First-principles data

Compound & Case & Functional & Remark & Result \\
\hline
silicon (100) surface (2×1) whose dimers each carry one hydrogen atom and one OH group, with all the groups on the same side of the row & surface Si atom (bonded to O and 2 Si, and to Br of the adsorbate; 1.5 Å below the adsorbate-free surface's top heavy atom) beside reacted Br2 (split into 2 × Br (on Si)), 0.85 nm⁻² coverage & PBEsol ΔSCF on r²SCAN+rVV10 geometries & its lab check passed, but had no case like this; the surface is metastable, as it has a lower form; other products may be lower & Si 2p3/2 BE (vs. E_vac of the adsorbate-free surface, one-point calibration to experiment) 105.26 eV; ΔEB(Si 2p3/2) relative to the substrate line 1.55 eV \\
bare (0001) face of beta-Si₃N₄ & surface Si atom (bonded to 3 N, and to O of the adsorbate; 0.3 Å below the adsorbate-free surface's top heavy atom; Si-N 1.61 to 1.80 Å, Si-adsorbate O 1.71 Å) beside intact adsorbed CoCp(CO)2, 0.67 nm⁻² coverage & r²SCAN ΔSCF on r²SCAN+rVV10 geometries & its lab check passed, but had no case like this; the surface is metastable, as it has a lower form & Si 2p3/2 BE (vs. E_vac of the adsorbate-free surface, one-point calibration to experiment) 106.79 eV; ΔEB(Si 2p3/2) relative to the substrate line -0.02 eV; initial-state contribution to the substrate-referenced silicon 2p3/2 binding-energy shift -0.11 eV; ΔBE_final(Si 2p3/2) vs. substrate peak 0.09 eV \\
pristine (1̄11) facet of m-HfO₂ & Si atom (bonded to 4 H, and to O of the surface) of intact adsorbed SiH4, 0.76 nm⁻² coverage & HSE06 ΔSCF on r²SCAN+rVV10 geometries & its lab check passed, but had no case like this; at best metastable, as a reacted form is lower & Si 2p3/2 BE (vs. E_vac of the adsorbate-free surface, one-point calibration to experiment) 105.84 eV \\
Si0.5Ge0.5(100)-(2×1), with one H on each dimer atom & surface Si atom (bonded to 3 Ge, and to Ti of the adsorbate; 0.1 Å above the adsorbate-free surface's top heavy atom) beside the adsorbed product of the step Si-H* + Ti(OiPr)4 → Si-Ti(OiPr)3* + iPrOH, coverage 0.82 per nm² & HSE06 ΔSCF on r²SCAN+rVV10 geometries & its lab check passed, but had no case like this; one random arrangement of the alloy; the product may have lower forms & Si 2p3/2 BE (vs. E_vac of the adsorbate-free surface, one-point calibration to experiment) 103.68 eV; ΔEB(Si 2p3/2) relative to the substrate line -0.32 eV \\
clean CoSi₂(111) surface with Si–Co–Si trilayer termination & surface Si atom (bonded to 3 Co and 3 Si, and to C of the adsorbate; level with the adsorbate-free surface's top heavy atom; one of 2 alike) beside reacted InMe3 (split into CH3In (on Co and Si), CH3 (on Co and Si) and CH3 (on Si)), 0.91 nm⁻² coverage & PBEsol ΔSCF on r²SCAN+rVV10 geometries & its lab check passed, but had no case like this; other products may be lower & Si 2p3/2 binding energy (referenced to the Fermi level, calibrated to one measured line) 99.28 eV; ΔEB(Si 2p3/2) relative to the substrate line -0.30 eV \\
amorphous SiO₂ with 4.1 OH groups/nm² & Si atom (in F2Si; bonded to 2 F, and to 2 O of the surface) of the adsorbed product of the step O-H* + O-SiF3* → (O)2SiF2* + HF (earlier: SiF4 binds at O-H and loses F as HF), 0.69 nm⁻² coverage & HSE06 ΔSCF on r²SCAN+rVV10 geometries & its lab check passed, but had no case like this; one small patch, and a learned potential made the glass; the surface is metastable, as it has a lower form; the product may have lower forms & Si 2p3/2 BE (vs. E_vac of the adsorbate-free surface, one-point calibration to experiment) 110.15 eV; ΔEB(Si 2p3/2) relative to the substrate line 1.24 eV \\
clean NiSi(010) slab (Miller indices referred to the Pnma cell with b shortest) & surface Si atom (bonded to 4 Ni and Si, and to N of the adsorbate; 0.1 Å above the adsorbate-free surface's top heavy atom; one of 2 alike) beside intact adsorbed Zr(NMe2)4, 0.44 nm⁻² coverage & RPBE ΔSCF on r²SCAN+rVV10 geometries & its lab check passed, but had no case like this; the thin slab distorts; the surface is metastable, as it has a lower form; partly dissociated, with a bond stretched by over 18% & Si 2p3/2 binding energy (referenced to the Fermi level, calibrated to one measured line) 99.73 eV; ΔEB(Si 2p3/2) relative to the substrate line 0.06 eV \\
hydroxyl-covered wurtzite-type ZnO(0001) bearing 5.6 bridge-bonded OH groups per square nanometer & Si atom (bonded to N and 3 C) of intact adsorbed SiMe3(NMe2), 0.92 nm⁻² coverage & HSE06 ΔSCF on r²SCAN+rVV10 geometries & its lab check passed, but had no case like this; the slab has an unscreened polarization field; the slab's own field lowers the top's lines by roughly 0.2 eV against the substrate's; a bond of the surface opens & Si 2p3/2 BE (vs. E_vac of the adsorbate-free surface, one-point calibration to experiment) 104.92 eV \\
bare Cu(100) & Si atom (in H8NSi3; bonded to 3 H and N, and to Cu of the surface) of reacted trisilylamine (split into H8NSi3 (on Cu) and H (on Cu)), coverage 0.99 per nm² & r²SCAN ΔSCF on r²SCAN+rVV10 geometries & its lab check passed, but had no case like this; other products may be lower & Si 2p3/2 binding energy (referenced to the Fermi level, calibrated to one measured line) 101.11 eV \\
4H-SiC (112̄0), clean & surface Si atom (bonded to 3 C, and to O of the adsorbate; level with the adsorbate-free surface's top heavy atom) beside intact adsorbed acetic acid, 0.93 nm⁻² coverage & r²SCAN ΔSCF on r²SCAN+rVV10 geometries & at best metastable, as a reacted form is lower & Si 2p3/2 BE (vs. E_vac of the adsorbate-free surface, one-point calibration to experiment) 105.54 eV; ΔEB(Si 2p3/2) relative to the substrate line 0.00 eV; initial-state contribution to the substrate-referenced silicon 2p3/2 binding-energy shift -0.32 eV; ΔBE_final(Si 2p3/2) vs. substrate peak 0.32 eV \\
Pd(111) (clean surface) & Si atom (in SiH; bonded to H, and to 3 Pd of the surface) of reacted SiH2I2 (split into SiH (on Pd), H (on Pd) and 2 × I (on Pd)), 0.95 nm⁻² coverage & PBEsol ΔSCF on r²SCAN+rVV10 geometries & its lab check passed, but had no case like this; other products may be lower & Si 2p3/2 binding energy (referenced to the Fermi level, calibrated to one measured line) 99.58 eV \\
bare Mo(110) & Si atom (bonded to 2 Cl, and to 3 Mo of the surface) of intact adsorbed SiCl2, coverage 0.89 per nm² & PBEsol ΔSCF on r²SCAN+rVV10 geometries & its lab check passed, but had no case like this; at best metastable, as a reacted form is lower & Si 2p3/2 binding energy (referenced to the Fermi level, calibrated to one measured line) 100.18 eV \\